AlZn (space group P4/nmm), C_i^{0}, 32-atom cell / DFT-HSE06 (remark: doubtful) / density of states within about 0.4 eV of the Fermi level: 0.272 states/eV per atom
ZnV7 (space group R-3m), Vac_V^{0} (next to 7 V and 1 Zn), 32-atom cell / DFT-r2SCAN / mean outward shift of the defect site's first shell of neighbours: -0.101 Å / largest shift of a host atom: 0.299 Å
Ir2Si (space group Pnma), Ge_Si, 1 in 8 / AM05 (remark: doubtful: it includes the strain energy of another functional's geometry) / substitution energy: 1.27 eV
CdZnS2 (space group Pmn21) / DFT-HSE06 / calculated band gap: 2.56 eV
CuZr8 (space group I4/mmm), (100) slab, 18.9 Å film / DFT-r2SCAN / calculated band gap: 0.00 eV
RuPtGa2 (space group P4/mmm), neutral Ru vacancy, 32-atom cell, from the pure elements / PET-OMat-S (machine-learned potential) / formation energy: 0.80 eV
TaW2Mo3 (space group P4/mmm), Sn substituting for Ta, 1 in 4 / HISS / density of states within about 0.4 eV of the Fermi level: 0.396 states/eV per atom
NbTaCu6Se8 (space group I-4m2), Sb_Se (next to 3 Cu and 1 Ta), 1 in 16 / DFT-HSE06 / calculated widest gap near the Fermi level: 1.482 eV / calculated gap between filled and empty levels: 0.000 eV
InAu5Sb2 (space group P21/m) / DFT-r2SCAN / volume: 22.1 Å³/atom
TiMo5Pt2 (space group P-4m2), neutral H interstitial, 32-atom cell, from the pure elements / optB88-vdW (remark: doubtful: it includes the strain energy of another functional's geometry) / formation energy: 0.13 eV
Sn2TaTi3 (space group P-3m1) / DFT-PBEsol / formation energy: -0.36 eV/atom
Ni2Fe (space group Cmcm), (001) slab, 3.5 Å film / DFT-PBEsol / magnetic moment: 1.41 μB/atom
NbYN2 (space group Pnma), (010) slab, 8.1 Å film / DFT-r2SCAN / work function: 3.40 eV
LaPS (space group Pnma), Si_P, 6.25% Si / DFT-r2SCAN / calculated widest gap near the Fermi level: 0.272 eV / calculated gap between filled and empty levels: 0.272 eV
IrCr5 (space group P4/mmm), V_Cr^{0} (14-fold site), 24-atom cell, Cr-rich / SevenNet-l3i5 (machine-learned potential) / formation energy: 1.96 eV
SnInAu (space group Cm) / DFT-PBEsol / density of states within about 0.4 eV of the Fermi level: 0.373 states/eV per atom